DFT results

1. monoclinic Pd3Si4 in C2/m: r2SCAN mean distance from the Si site to its first shell of neighbours 2.554 Å
2. monoclinic Si2H8NO2P in P21/c: HSE06+D3 mean distance from the Si site to its first shell of neighbours 1.481 Å